Simulation summary

Compound & System & Theory & Remark & m$_e$* [m₀] \\
\hline
MoTe$_2$ (molybdenum telluride) & two-dimensional (2D) nanosheet, -1% in-plane biaxial strain & PBE & doubtful & 0.61 \\